Within MACE-MPA-0 (machine-learned potential), a (100) slab of barium nickel phosphide BaNi2P2 (I4/mmm, no. 139) (5.9 Å thick film) is found to have a surface energy γ of 0.90 J m⁻².
A (110) slab of PtNiAl2 intermetallic (Pmmm, no. 47) (8.5 Å thick film) was studied in r2SCAN (remark: doubtful: it includes the strain energy of another functional's geometry), where its surface energy γ equals 1.43 J m⁻².
A (010) slab of Mg4Se3Te (Cm, no. 8) (4.3 Å thick film) was studied in SevenNet-l3i5+D3(BJ) (machine-learned potential), where its surface energy γ equals 0.51 J m⁻².
Within PET-MAD-S 1.6 (machine-learned potential), the (10-10) surface of AgAl (R-3m) (4.2 Å film) is found to have a surface energy γ of 1.03 J m⁻².
The (001) surface of pyrite-type SiP2 (Pa-3) (5.7 Å film) was studied in MS2 (remark: doubtful: it includes the strain energy of another functional's geometry), where its surface energy γ equals 0.57 J m⁻².
Within optB86b-vdW, the (111) surface of MnCo3 (Pm-3m) (7.9 Å film) (remark: doubtful: it includes the strain energy of another functional's geometry) is found to have a surface energy γ of 2.89 J m⁻².
Within PET-OMAD-S (machine-learned potential), a (010) slab of orthorhombic iron(II) disulfide (13.5 Å thick film) is found to have a surface energy γ of 1.40 J m⁻².
Within EAM (force field), the (110) surface of L10 AuCu (P4/mmm) (6.2 Å film) is found to have a surface energy γ of 1.41 J m⁻².
A (11-20) slab of copper chromium disulfide (R3m, no. 160) (3.5 Å thick film) was studied in PBEsol, where its surface energy γ equals 0.56 J m⁻².
A (010) slab of indium gallium nitride In3GaN4 (Cm, no. 8) (5.2 Å thick film) was studied in optB88-vdW (remark: doubtful: it includes the strain energy of another functional's geometry), where its surface energy γ equals 1.58 J m⁻².
Within SevenNet-0 (machine-learned potential), a (010) slab of NbMo intermetallic (Cmmm, no. 65) (11.5 Å thick film) is found to have a surface energy γ of 2.37 J m⁻².
The (001) surface of B33 HfNi (Cmcm) (8.0 Å film) was studied in SevenNet-l3i5 (machine-learned potential), where its surface energy γ equals 1.47 J m⁻².
Within PBEsol, a (110) slab of scandium indium aluminum nitride Sc3InAlN5 (I4mm, no. 107) (4.5 Å thick film) is found to have a surface energy γ of 1.12 J m⁻².
The (10-10) surface of wurtzite GaP (P63mc) (6.7 Å film) was studied in LDA (remark: doubtful: it includes the strain energy of another functional's geometry), where its surface energy γ equals 0.86 J m⁻². When GaP (zinc-blende, F-43m) is measured, the surface energy is 1.9 J/m² ((110) face).
A (110) slab of B1 lead(II) sulfide (10.4 Å thick film) was studied in optB86b-vdW (remark: doubtful: it includes the strain energy of another functional's geometry), where its surface energy γ equals 0.70 J m⁻².
Within LDA, a (001) slab of WMo intermetallic (Imma, no. 74) (18.0 Å thick film) (remark: doubtful: it includes the strain energy of another functional's geometry) is found to have a surface energy γ of 3.42 J m⁻².
Within PET-MAD-S 1.6 (machine-learned potential), the (100) surface of RhNiAs (P4/nmm) (3.6 Å film) is found to have a surface energy γ of 1.50 J m⁻².
Within PBEsol, a (11-20) slab of gallium aluminum phosphide GaAlP2 (P3m1, no. 156) (7.8 Å thick film) (remark: doubtful: it includes the strain energy of another functional's geometry) is found to have a surface energy γ of 0.86 J m⁻².
Within revPBE+D3(BJ), a (11-20) slab of magnesium cadmium zinc sulfide MgCdZn3S5 (R3m, no. 160) (3.9 Å thick film) (remark: doubtful: it includes the strain energy of another functional's geometry) is found to have a surface energy γ of 0.74 J m⁻².
Within Tersoff (force field), a (11-20) slab of CSi3 (R3m, no. 160) (5.0 Å thick film) is found to have a surface energy γ of 1.11 J m⁻².
A (010) slab of Ga2Al2P3As (Cm, no. 8) (9.8 Å thick film) was studied in PBE, where its surface energy γ equals 0.67 J m⁻².
Within MACE-MPA-0 (machine-learned potential), a (110) slab of cubic barium yttrium tantalate (8.9 Å thick film) is found to have a surface energy γ of 1.29 J m⁻².
Within PBEsol, a (110) slab of VFe2Co intermetallic (P4/mmm, no. 123) (6.1 Å thick film) (remark: doubtful) is found to have a surface energy γ of 2.69 J m⁻².
A (11-20) slab of calcium nitride chloride (P-3m1, no. 164) (7.2 Å thick film) was studied in PBE, where its surface energy γ equals 0.78 J m⁻².
The (11-20) surface of FePtNi2 (P-6m2) (3.9 Å film) was studied in SevenNet-l3i5 (machine-learned potential), where its surface energy γ equals 1.86 J m⁻².
Within PBE, a (11-20) slab of hafnium tantalum silicide HfTaSi2 (R-3m, no. 166) (7.3 Å thick film) (remark: doubtful: it includes the strain energy of another functional's geometry) is found to have a surface energy γ of 1.88 J m⁻².
The (100) surface of Zn5SeTe4 (I-4) (9.5 Å film) was studied in PET-MAD-S 1.6 (machine-learned potential), where its surface energy γ equals 0.63 J m⁻².
A (11-20) slab of lanthanum monoiodide (P63/mmc, no. 194) (8.0 Å thick film) was studied in PBEsol (remark: doubtful: it includes the strain energy of another functional's geometry), where its surface energy γ equals 0.73 J m⁻².
The (110) surface of TiTaRu2 (P4/mmm) (8.7 Å film) was studied in PET-MAD-S 1.6 (machine-learned potential), where its surface energy γ equals 2.46 J m⁻².
A (010) slab of indium gallium aluminum phosphide In2GaAlP4 (Cm, no. 8) (4.0 Å thick film) was studied in PET-MAD-S 1.6 (machine-learned potential), where its surface energy γ equals 0.66 J m⁻².
The (110) surface of YPdGe (F-43m) (4.5 Å film) was studied in r2SCAN (remark: doubtful: it includes the strain energy of another functional's geometry), where its surface energy γ equals 1.16 J m⁻².
Within PET-OMAD-S (machine-learned potential), a (110) slab of B1 zirconium monocarbide (5.0 Å thick film) is found to have a surface energy γ of 3.58 J m⁻². In experiments on ZrC (Fm-3m), the mean surface energy is 0.9 J/m².